Simulation summary

## TaNbV₂GeSi (space group Pm)
DFT-r2SCAN results
mean Nb-site bond distance (CN = 5): 2.636 Å